Simulation summary

At the r2SCAN molecular dynamics level, the recoil ejection of Mo from the surface of clean Mo(100) surface after addition of 7.6 S/nm² (kick along the outward normal to the Mo atom, which has 9 Mo-Mo and 4 Mo-S bonds to the surface and lies 1.25 Å below the highest atom, 0.79 nm² cell at 0 K) (remark: this method missed its lab check on differences between elements' cohesive energies; it probably has to squeeze past another atom) shows a min. recoil energy required for ejection of 8.21 eV and a ratio of the threshold recoil energy T_th to the fixed-atom removal energy E_rem of 1.21.

At the GGA-PBEsol level, a SnS-type SnGeSSe monolayer with Ge and Se on top and Sn and S on the bottom (relaxed from a polar start) (remark: not checked against measurements) shows a cation effective charge over the full polar displacement of 5.3 e.

At the r2SCAN+rVV10 level, a single Co adatom on bare TaC(100) (remark: functionals disagree on its spin) shows a shortest interatomic distance to C at the top of the lowest hopping barrier of 1.99 angstrom, a height above the topmost atom of the clean surface at the saddle point of the lowest-barrier hop of 1.59 angstrom, a Bader charge at the transition state of the lowest-barrier hop of 0.00 e and an abs(μ_spin) on the adatom (Hirshfeld, easiest-hop saddle) of 1.68 μB.

At the r²SCAN level, an O atom (bonded to 2 In and 2 Zn at 2.01 to 2.42 Å) in amorphous In-Zn oxide (In:Zn = 2:1) (defect-free, quenched sample 8) (remark: such values missed their lab check; a learned potential made the glass) shows a C_Q (e²qQ/h) of ¹⁷O of -2.49 MHz and an EFG asymmetry parameter η of 0.82.

According to r2SCAN+rVV10, initially bare rutile SnO2(110), after adsorbing 3.1 HBr per nm² (1.29 nm² cell) (remark: sensitive to the slab's thickness) has a VBM of the upper half of the slab vs. vacuum of -7.30 eV and a conduction band minimum of the slab's upper half relative to vacuum of -5.57 eV.

At the HSE06 level, the (Al_{In} + Al_{In}) complex in bixbyite In2O3 (charge +1, spin 1/2, on the In site with 6 O at a mean 2.18 Å and the In site with 6 O at a mean 2.19 Å, about C1 symmetry, nucleus: O with 1 Al at 1.88 Å and 2 In at 2.32 to 2.34 Å, with the most spin) shows a ¹⁷O isotropic hyperfine coupling constant of -40.8 MHz, an electron–nuclear dipolar coupling constant T for ¹⁷O (A∥ = A_iso + 2T) of -111 MHz, an e²qQ/h for ¹⁷O of -12.3 MHz, an EFG asymmetry parameter η of 0.26, a net spin within the atom's Voronoi cell of 0.720 electrons and a l = 0 projected spin population in the atom's PAW sphere of 0.010 electrons.

At the PBEsol on r2SCAN+rVV10 geometries level, the short-circuited Mo(110)/Pca2_1-ZrO2(001)/Mo(110) heterostructure (8 cation planes thick, bcc Mo strained to fit the film, abrupt single-domain model, polarization counted from cubic fluorite, with 1/2 O removed and 1/2 N added for each outermost cation at its top interface, polarized toward the top interface) (remark: the same calculation in HSE06 missed its lab check) shows an electron Schottky barrier height with polarization pointing away from the interface of 1.12 eV, a φ_Bn at the interface where P points from the film into the electrode of 0.51 eV, a hole barrier Φ_h at the interface with negative bound polarization charge of 2.75 eV and a hole barrier Φ_h at the interface with positive bound polarization charge of 3.36 eV.

According to HSE06, the complex of H with a Si dangling bond (three Si neighbors) in the vicinity of the Si(001)/HfSiO4 interface (0.6 Å into the Si from interface 2, the lower (001) face of Si against HfSiO4) (remark: one site in one model; shallow levels aren't counted; a lower structure may be missing) has a stable charge state throughout the Si band gap of 0.00 e.

At the r²SCAN level, an O atom (bonded to 4 In; 3.87 Å from the defect) at interstitial H (charge -1; as a hydroxyl; nearest metals In at 2.8 Å, In at 2.8 Å, In at 3.0 Å, In at 3.0 Å and In at 3.2 Å) in amorphous In-Ga mixed oxide with a molar In-to-Ga ratio of 2:1 (remark: such values missed their lab check; a learned potential made the glass; metals trap two of the electrons, and in HSE06 such forms are almost never as stable as charge +1; includes a lasting rearrangement of the glass) shows a C_Q (e²qQ/h) of ¹⁷O of 1.49 MHz and an EFG asymmetry parameter η of 0.83.

At the RPBE//rev-vdW-DF2 level, COOH adsorbed on Ru(0001) precovered with hexafluoroacetylacetonate at 1.3 per nm² (1.59 nm² cell, hfac: hexafluoroacetylacetonate) (remark: the same calculation in rev-vdW-DF2 missed its lab check on clean surfaces; the clean surface's cell may differ in width) shows a change in adsorption energy relative to the clean surface (positive = weaker binding) of 0.10 eV.

At the r²SCAN level, indium-doped, cation-deficient ZnO, hexagonal BN-like polymorph with planarity enforced, 8.33% dopant and 4.17% compensating vacancies on cation sites (stress-free, one quasi-random Zn42In4O48 cell) (remark: not checked against measurements) shows an a of 3.444 angstrom and a cell length c of 4.506 angstrom.

According to HSE06 on r2SCAN geometries, interstitial Ag at the perfect screw dislocation in Si [Fd-3m] (Burgers vector 1/2⟨110⟩, line along ⟨110⟩, core structure: glide set, reconstructed with a double period, one defect per 15.4 Å of line) (remark: the same calculation in r2SCAN missed its lab check; the clean core has a lower form, which was corrected for) has a segregation energy to the dislocation for charge state +1, sign chosen so that positive means attraction of 1.44 eV.

According to GGA-PBEsol, the band of the rock of NH2 bonded to N (mixed with the bend of NH bonded to Mo and N; wag of NH2 bonded to two Si; one mode per cell) at the reacting site after the step N-MoF5* + N2H4 → N-MoF4(NHNH2)* + HF (earlier: MoF6 binds at N-H and loses F as HF; one surface proton had also moved) on (0001)-oriented β-Si3N4 with 6.0 NH2 and 6.0 NH surface species per nm² (1.5 nm² cell) (remark: not checked against measurements; the product may have lower forms; rough, from few k-points) has an I_IR per cell (in-plane, x + y) of 2.4 km/mol.

According to harmonic transition-state theory on r2SCAN+rVV10//rev-vdW-DF2, the elementary step SiF(ads) + H(ads) → HF(ads) + Si(ads) on Ir(100) (remark: the same calculation in rev-vdW-DF2 missed its lab check on barriers) has a base-10 logarithm of the per-site forward rate constant in s⁻¹ at 200 °C and unit coverages of -13.5, a base-10 logarithm of the per-site forward rate constant in s⁻¹ at 300 °C and unit coverages of -8.8, a base-10 logarithm of the per-site forward rate constant in s⁻¹ at 400 °C and unit coverages of -5.5 and a log10 of the reverse reaction rate per site in s⁻¹ at unit coverages and 300 °C of 10.2.

According to r2SCAN+rVV10//rev-vdW-DF2, the reaction Zr(CH3O)(MeCp)2(CH3)* + H* → Zr(CH3O)(MeCp)(CH3)* + MeCpH* on Al-terminated D023-ZrAl3(110) (MeCpH: 1-methylcyclopentadiene) (remark: the same calculation in rev-vdW-DF2 missed its lab check; the path may rise further; only an estimate, as no saddle converged) has a reaction barrier referenced to the separately adsorbed reactants of 1.62 eV.

According to DD-RSH-CAM, Ag_{Ga} in Ga7AlAs8 [F-43m] (an ordered alloy, on the 24g site with 4 As neighbours at a mean 2.46 Å) (remark: this charge state isn't settled) has a closest silver–arsenic distance, charge state +1 of 2.50 angstrom and an Ag displacement from the ideal lattice site, charge state +1 of 0.02 angstrom.

At the LC-ωPBE-D3(BJ)/SMD//B3LYP-D4 level, TaO(OH)2–OTaO(OH)2 + H2O (aqueous Ta–O cleavage, Ta2O5 cluster model) (4 further explicit waters, in pure water, hydrolysis) (remark: this method missed its lab check; the metal has fewer neighbors than in many solids, so may react far more easily than its film; the metal may hold too few waters; ωB97M-V's barriers on metals are below measured ones; forms with a further bridge, which can be much lower, were left out) shows a Gibbs free energy barrier at 25 °C (largest rise from the reactants or any preceding minimum) of 65.9 kJ mol⁻¹ and a base-10 logarithm of the per-bond Eyring rate (s⁻¹) in neat water at 25 °C of 1.2.

According to r2SCAN+rVV10//rev-vdW-DF2, the reaction Hf(cyclo[CCHCHCHCH])(Cp)* → Hf(cyclo[CCHCHCHCH])* + (Cp)* on Hf/N-terminated HfN(100) (remark: this method puts whole depositions too far uphill) has a reaction energy with each species adsorbed separately of 0.68 eV.

According to binary-encounter-Bethe (BEB) theory on G0W0 levels//ωB97X-D3(BJ), gaseous GaMe2(SH) (name: dimethyl(sulfanyl)gallium) (remark: not checked against measurements) has an electron energy at the peak of the ionisation cross section of 68 eV.

At the ωB97M(2) with measured sublimation enthalpies level, the reaction Pt(acac)2(g) + 19/2 O2(g) → Pt(s) + 6 CO2(g) + 4 CO(g) + 7 H2O(g) (acac: acetylacetonate) (remark: the same calculation in ωB97M-V missed its lab check) shows an enthalpy of reaction at 298 K of -39.30 eV.

According to HSE06 on r2SCAN geometries, a knocked-on sulfur atom in WS2 (2H polytype, bonded to 3 W, 150-atom cell at 0 K, at r2SCAN+rVV10's lattice, kicked along [0.7 0.3 -1 0.48], 31° from pointing at a bonded neighbour, on a line that passes 0.8 Å from the S atom 4.4 Å ahead, one trajectory after a recoil of 56.3 eV) (remark: not checked against measurements) has an E_stored (relaxed defect configuration) of 6.57 eV.

According to DD-r2SCAN, the (V_{N} + Ca_{Al}) complex in AlN (net spin 1 μB at charge -1 and 0 μB at charge -2) (remark: a lower electronic state was found; such barriers missed their lab check, and real ones can be far lower) has a classical barrier to electron trapping by the defect in charge state -1, from configuration-coordinate curves of 0.00 eV and a Marcus activation energy for electron capture by the defect in charge state -1 of 0.00 eV.

At the one-shot HSE06 on r2SCAN+rVV10 orbitals and geometries level, a (100) slab in vacuum with 6 cation layers cleaved from bulk α-PbO2-type TiO2 (space group Pbcn) (indexed on a 4.5 × 5.5 × 4.9 Å cell, with 1 H2O taken up on each face per 27 Å² cell) (remark: not checked against measurements; sensitive to the arrangement of H; one-shot gaps come out too wide in this compound; the k-mesh can miss a band edge) shows an electron affinity from the bulk CBM, averaged over both surfaces of 3.50 eV.

At the LDA level, polar orthorhombic (Pca21) ZrO2 with Al on 6.25% of the cation sites and compensating vacancies on 1.56% of the O sites, with the dopants filling adjacent cation planes in turn, normal to the polar phase's b axis (stress-free, Zr30Al2O63 cell, lowest unconstrained path found for polarization reversal in 32 formula units) (remark: not checked against measurements) shows a ΔE_sw (switching barrier) of 4.6 meV per formula unit.

According to r2SCAN with a full core hole, an O atom (neighbours In at 2.04 Å (which has 5 O), In at 2.07 Å (4 O), In at 2.25 Å (4 O); 3.54 Å from the defect) at an O vacancy (charge 0; the missing O was bonded to 2 In and 1 Ga; nearest metals In at 1.8 Å, In at 2.3 Å, Ga at 2.6 Å, Ga at 3.0 Å and Ga at 3.3 Å) in amorphous In-Ga-Zn-O (In:Ga:Zn = 3:2:1) (remark: such values missed their lab check; a learned potential made the glass; it may ionize in a larger cell) has a shift in the O K-edge absorption threshold with respect to the same atom without the defect of -1.02 eV and an O K-edge XAS spectral centroid relative to that of the same atom in the absence of the defect of -0.05 eV.

At the DD-PBE0 on HSE06 geometries level, the (Sc_{Ga} + Cd_{Ga}) complex in GaN (charge 0, spin 1/2, about Cs symmetry, nucleus: Sc with 4 N at 2.04 to 2.07 Å, part of the defect, 5.2 Å from the atom with the most spin) shows a net spin within the atom's Voronoi cell of 0.006 electrons.

At the r²SCAN level, the Σ3 (111) symmetric tilt grain boundary about the [1-10] axis in CsCl-type RuAl, with Ag substituting for Al (3.24 solute atoms per nm²) shows a d_min(Ag-Ru) of 2.72 angstrom, a d_min(Ag-Al) of 3.13 angstrom, a net Bader charge of the Ag solute atom of -0.10 e and an increase in normal expansion over the pure, solute-free grain boundary of 0.08 angstrom.

At the HSE06 on r2SCAN geometries level, a Zn atom (bonded to 4 O; 3.78 Å from the defect) at an O vacancy holding one H (charge -1; as H on metal; the missing O was bonded to 1 Ga and 2 Zn; nearest metals Zn at 1.5 Å, Ga at 1.6 Å, Zn at 1.9 Å, Ga at 3.2 Å and Zn at 3.2 Å) in amorphous Ga-Zn mixed oxide with a molar Ga-to-Zn ratio of 1:2 (remark: such values missed their lab check; a learned potential made the glass; metals trap two of the electrons, and in HSE06 such forms are almost never as stable as charge +1) shows a ⁶⁷Zn quadrupole coupling constant (C_Q) of 20.0 MHz.

According to PBEsol on rescaled r2SCAN geometries, Pt2Al3 [P-3m1] (remark: not checked against measurements) has a bulk ballistic conductance per unit area along [10-10] at 300 K of 0.486 ×10¹⁵ S/m².

According to r2SCAN on HSE06 geometries, the (Ga_{Si} + Cl_{C}) complex in 4H-SiC (4H polytype, charge -1, spin 1/2, on the hexagonal site of C and the hexagonal site of Si, about C1 symmetry, nucleus: C with 4 Si at 1.83 to 1.89 Å, 1.83 Å from the atom with the most spin) (remark: in a test radical the isotropic part was over 25% off the all-electron value) has an isotropic HFCC for ¹³C of 26.3 MHz and a ¹³C anisotropic hyperfine parameter b (A∥ = a + 2b) of 2.98 MHz.

According to PBEsol ΔSCF on r2SCAN+rVV10 geometries, a C atom (bonded to 2 H, N and C; C-N 1.51 Å, C-C 1.52 Å) of intact adsorbed Hf(NEt2)4 on amorphous SiO2 with 4.1 F per nm² (coverage 0.69 per nm²) (remark: not checked against measurements; one small patch, and a learned potential made the glass; the surface is metastable, as it has a lower form) has a core-level C 1s binding-energy shift (relative to C bonded to 2 H, N and C in gaseous Hf(NEt2)4, a mean over 8 such atoms) of 1.01 eV.

At the LDA on r2SCAN+rVV10 geometries level, a free-standing (111) film of 6 cation layers cut from polar orthorhombic (Pca21) HfO2 (polar axis c, 1×2 cell, with 2 × (OH⁻ added on the positive face and H⁺ added on the negative face), doped with 1 Si for Hf per 90 Å² cell, dopants in the outermost cation layer at the polarization's negative face) (remark: the same calculation in r2SCAN+rVV10 missed its lab check) shows a silicon segregation energy ΔE_seg (zero at the film center, negative = more stable) of -0.982 eV per Si.